Compound, System, Theory, Remark, ν̃_harm [1/cm], ω_harm (D in place of H) [1/cm]
α-cristobalite SiO₂(101) slab bearing 4.9 single silanols (≡Si-OH) per square nanometer of surface, "band of the O-H stretch of hydrogen-bonded OH bonded to Si (the lower in wavenumber of 2 such; one mode per cell) at the reacting site after the step O-H* + SiMe3(OEt) → O-SiMe2(OEt)* + CH4, slab model with a cell area of 1.6 nm²", r2SCAN+rVV10, such values missed their lab check in r2SCAN+rVV10; the product may have lower forms, 3434, 2503